1. LiBeF3 (P21/c): the Bethe-Salpeter equation (on r²SCAN's bands) BSE binding energy of the lowest singlet exciton 1.916 eV, energy separation from S_1 to the first bright excitonic state 43 meV, energy difference ΔE between the first non-dark singlet state and the lowest singlet state 43 meV, total oscillator strength of the lowest bright exciton 1.26 per nm³, oscillator strength f of the lowest-energy bright exciton, maximized over light polarization 3.8 per nm³, singlet–triplet exchange splitting of the lowest exciton 163.0 meV